{"formula": "monoclinic Na2PdO3", "sg": "C2/m, no. 12", "case": "Li on the Na site (LiNa) (site 2 of 3), 1 in 12", "xc": "r2SCAN meta-GGA", "ΔE_sub [eV]": -0.83}
{"formula": "hexagonal Pt3In2", "sg": "P6_3/mmc, no. 194", "case": "Tl on the In site (TlIn) (site 2 of 3), 1 in 16", "xc": "r2SCAN meta-GGA", "ΔE_sub [eV]": 1.12}
{"formula": "tetragonal hafnium monosulfide", "sg": "I4_1md, no. 109", "case": "(110)-oriented surface, 3.6 Å film", "xc": "DFT-LDA", "remark": "doubtful: it includes the strain energy of another functional's geometry", "γ_surf [J m-2]": 2.06}
{"formula": "hexagonal Zr4SnPN2", "sg": "P-6m2, no. 187", "case": "neutral O interstitial defect (O_{i}), 32-atom cell, from the pure elements", "xc": "DFT-LDA", "remark": "doubtful: it includes the strain energy of another functional's geometry", "formation enthalpy [eV]": -3.01}
{"formula": "orthorhombic Ca2CdAs2", "sg": "Cmc2_1, no. 36", "case": "(100)-oriented surface, 8.6 Å film", "xc": "GAM", "E_vac − E_CBM [eV]": 3.45}
{"formula": "hexagonal TaSn2", "sg": "P6_222, no. 180", "case": "(0001)-oriented surface, 7.4 Å film", "xc": "optPBE-vdW", "work function φ [eV]": 4.37}
{"formula": "monoclinic Rb2KNaCu2As2", "sg": "Pm, no. 6", "xc": "DFT (PBEsol)", "conduction-band effective mass [m0]": 0.28}
{"formula": "triclinic SrAu2SnSe3S", "sg": "P1, no. 1", "xc": "r²SCANh", "computed band gap Eg [eV]": 1.44}